Computed values

Formula  Symmetry  System  Theory  Result
SnInTe2  R-3m  -  DFT-r2SCAN  density 6.49 g/cm³; energy above competing phases 63 meV/atom; cohesive energy 2.86 eV/atom; states at Fermi level 0.45 per eV per atom
CuCo3  R-3m  (0001) surface, slab: large  DFT-r2SCAN  adsorption energy of H by r2SCAN -0.40 eV; adsorption energy of S by r2SCAN -1.37 eV; adsorption energy of H less that of S by r2SCAN 0.97 eV